Simulation summary

In5AlAs4Sb2 in P3m1, trigonal, F_i[0], 36-atom supercell, referenced to the pure elements
functional: SevenNet-0 (machine-learned potential)
formation energy E_f: -2.60 eV

MgY2Ag5 in I4/mmm, tetragonal, V_Ag[0] (next to 8 Ag, 4 Mg and 2 Y), calculated in a cell of 32 atoms
functional: HISS
average DOS within approximately ±0.4 eV of the Fermi level: 0.427 states/eV per atom

HfVGe (001) in P4/nmm, tetragonal, t_film = 21.6 Å
functional: WC
average DOS within approximately ±0.2 eV of the Fermi level: 0.768 states/eV per atom

Y2LuScO6 in P-6m2, hexagonal, Cl_O (next to 3 Lu), 1 of 18 replaced
functional: r²SCAN
remark: doubtful
substitution energy: 6.00 eV